Simulation summary

Within r2SCAN+rVV10, BaBi2Zn(103) surface (I4/mmm, tetragonal) (terminated by half a plane of Bi over Ba) is found to have an outward shift δz of outer Bi atoms with respect to mid-slab of 0.00 Å.

Within DFT-r2SCAN, B2 CdSm(111) surface (terminated by half a plane of Cd over Sm) is found to have an outward shift δz of outer Cd atoms with respect to mid-slab of -0.33 Å.

As2Ge3Te6(0001) surface (R-3m, rhombohedral) (terminated by Te over As) was studied in r2SCAN+rVV10, where its outward shift δz of outer Te atoms with respect to mid-slab equals 0.00 Å.

Within DFT-r2SCAN, B3InO9Sr3(11-20) surface (R-3, rhombohedral) (terminated by SrO over Sr) is found to have an outward shift δz of outer Sr atoms with respect to mid-slab of -0.20 Å and an outward shift δz of outer O atoms with respect to mid-slab of -0.01 Å.

Ag3Mg4(103) surface (I4/mmm, tetragonal) (terminated by Ag over Mg, Mg, Ag and Mg) was studied in DFT-r2SCAN, where its outward shift δz of outer Ag atoms with respect to mid-slab equals -0.22 Å.

GeLi(103) surface (I4_1/amd, tetragonal) (terminated by Li2Ge over Ge and GeLi) was studied in DFT-r2SCAN, where its outward shift δz of outer Li atoms with respect to mid-slab equals -0.20 Å and its outward shift δz of outer Ge atoms with respect to mid-slab equals 0.00 Å.

AlInO4Zn(010) surface (Cmcm, orthorhombic) (terminated by 2 O over Zn) was studied in DFT-r2SCAN, where its outward shift δz of outer O atoms with respect to mid-slab equals -0.04 Å.

Within DFT-r2SCAN, the (100) surface of Ni2TiIn (Fm-3m) (ending in half a plane of Ni over TiIn) is found to have an outward shift δz of outer Ni atoms with respect to mid-slab of -0.20 Å.